Simulation summary

- Si adsorbed on Pd(111), Si coverage 1.7 atoms/nm², lowest-energy site: rev-vdW-DF2 perpendicular height of silicon measured from the outermost atoms of the clean surface 1.62 Å, distance between Si and the closest Pd atom 2.29 Å, net Bader charge of Si 0.94 e
- one Si_N substitutional defect at 2.1 Å depth under the TiN(100) surface: rev-vdW-DF2 perpendicular height of silicon measured from the outermost atoms of the clean surface -1.96 Å, Si displacement from the ideal lattice site 0.18 Å, distance between Si and the closest Ti atom 2.25 Å, net Bader charge of Si -0.91 e, maximum host-atom displacement 0.46 Å